Calculated properties

N12-SX predicts that C<sub>2</sub>SiTi (space group P-4m2, tetragonal) (under uniaxial strain of +1.6% in the [100] direction) has a calculated E<sub>gap</sub> of 1.74 eV.

HSE06 predicts that PdCuIn2 (space group P-3m1) has a volume per atom of 19.9 Å^3/atom.

HSE06 predicts that Cd<sub>2</sub>GeP<sub>4</sub>Si (space group I-4, tetragonal) (at 3 GPa) has a volume per atom of 21.1 Å^3/atom.

r2SCAN predicts that ordered Sn<sub>1.5</sub>Ge<sub>0.5</sub>C (space group Imm2, orthorhombic) has a density of 6.382 g cm⁻³, an average nearest-neighbor distance of 2.267 angstrom, a unit cell dimension a of 3.793 angstrom, a unit-cell edge length b of 11.47 angstrom, a c lattice constant of 5.415 angstrom and a mean first-shell distance at the Sn site of 2.237 angstrom.